Computed values

| compound | symmetry | system | method | remark | substitution energy [eV] |
|---|---|---|---|---|---|
| Sn4Ge2SeTe5 | #156 | point defect In_Sn (site 1 of 4), on 1 of 12 sublattice sites | GGA-PBE | - | 0.2 |
| ordered Sn0.25Si0.75O2 | #12 | point defect Sb_Si (site 1 of 2), on 1 of 9 sublattice sites | MACE-MPA-0 (machine-learned potential) | - | 5.0 |
| PtAu4 | #166 | point defect Pb_Pt, on 1 of 7 sublattice sites | rev-vdW-DF2 | doubtful: it includes the strain energy of another functional's geometry | 0.7 |
| NbSnS3Se | Cm | Sb substituting for S (site 5 of 6), 1 in 18 | r²SCAN+D3(BJ) | - | 1.7 |
| ordered W0.5Mo0.5SeTe | #156 | point defect S_Se (site 1 of 4), on 1 of 12 sublattice sites | LDA | doubtful: it includes the strain energy of another functional's geometry | -0.5 |
| ordered AlSe0.75S0.25 | #156 | point defect Sn_Al (site 2 of 4), on 1 of 16 sublattice sites | LDA | doubtful: it includes the strain energy of another functional's geometry | 1.5 |
| ordered In0.75Ga0.25Se0.5S0.5 | #156 | point defect Te_Se (site 1 of 2), on 1 of 8 sublattice sites | PBE+D3(BJ) | - | 0.7 |
| Pb2SnBr2I4 | #156 | point defect Cl_Br (next to 3 Pb), on 1 of 8 sublattice sites | PBE+D3 | doubtful: it includes the strain energy of another functional's geometry | -0.2 |
| Sn3S2Se4 | #164 | point defect I_Se (site 1 of 2), on 1 of 16 sublattice sites | rev-vdW-DF2 | - | -0.3 |
| ordered Cd0.5Zn0.5SnO3 | #146 | point defect Bi_Sn (site 1 of 2), on 1 of 8 sublattice sites | GGA-PBEsol | - | 2.4 |
| SnSi2Ge3 | #156 | point defect Sb_Ge (next to 1 Ge and 3 Sn), on 1 of 12 sublattice sites | GGA-PBE | - | 0.7 |
| Ga3AlN4 | P3m1 | C substituting for N (site 1 of 4), 1 in 16 | GGA-PBEsol | - | 4.0 |
| ordered In0.5Ga0.25Al0.25Sb | #25 | point defect Zn_Ga, on 1 of 4 sublattice sites | rSCAN | doubtful: it includes the strain energy of another functional's geometry | 0.4 |
| IrO2 | #136 | point defect F_O, on 1 of 16 sublattice sites | r²SCAN+D3(BJ)-ATM | - | 0.1 |
| Cs2LiIrC6N6 | Fm-3m | K substituting for Cs, 1 in 4 | r²SCAN | doubtful: it includes the strain energy of another functional's geometry | 0.7 |
| Ga3NP2 | #156 | point defect As_N, on 1 of 4 sublattice sites | GGA-PBEsol | - | -0.8 |